DFT results

formula  space group  method  energy of formation [eV per atom]
ZrTiSnS6  Cm  MACE-MPA-0+D3(BJ) (machine-learned potential)  -1.15